Simulation summary

At the DFT (r2SCAN) level, oxygen vacancy migration in HfO$_2$ (monoclinic, q=+2) (remark: not checked against measurements) shows an E$_{mig}$ for a single NN jump of 2.53 Å of 0.80 eV.
According to DFT (r2SCAN), interstitial bromine (Br$_{i}$) diffusion in ZnS in No. 216 (zinc-blende, q=-1) has an energy barrier for three-dimensional migration of 0.39 eV.
According to hybrid DFT (HSE06), diffusion of the S$_{Si}$-V$_{Si}$ complex in SiC (3C, q=+1, unpaired electrons: 1) (remark: this method missed its lab check) has a migration barrier in all three dimensions of 6.21 eV.
At the HSE06 on a learned potential's paths level, oxygen vacancy migration in Ba$_3$In$_2$O$_6$ in No. 139 (ion charge: -2, path: the easiest) shows a migration energy barrier of 0.49 eV.